Computed values

formula; symmetry; method; remark; result
Mg₂AsN₃; Cmce, No. 64; r2SCAN; -; mean atomic volume 11.3 Å³/atom
AgAlTiSe₄; I4̄, No. 82; SCAN; doubtful: it includes the strain energy of another functional's geometry; formation energy -0.83 eV atom⁻¹